Simulation summary

Formula & Space group & Functional & Remark & ω$_{max}$(Γ) [1/cm] \\
\hline
tetragonal La$_{2}$BaO$_{2}$ & I4/mmm, no. 139 & BLYP & doubtful: it relaxed to a cell whose proportions differ from the given one's by over 8%; without LO-TO splitting & 360 \\